Simulation summary

At the DD-RSH-CAM level, gadolinium incorporated on the carbon sublattice (GdC) in 3C-SiC (space group F$\bar{4}$3m) (remark: this charge state isn't settled) shows a shortest Gd–C separation, defect charge +1 of 2.47 Å, an off-center distance of the Gd dopant, charge state +1 of 0.89 Å, a shortest Gd–C separation, defect charge 0 of 2.47 Å and an off-center distance of the Gd dopant, charge state 0 of 0.88 Å.